| formula | case | functional | calculated E_gap [eV] |
|---|---|---|---|
| LiGaSe2 (lithium gallium selenide) | film with its surfaces parallel to the (11-20) planes, approximately 8 Å thick, indexed in the ordered unit cell, with S on the outermost Se sites | HSE06 | 2.36 |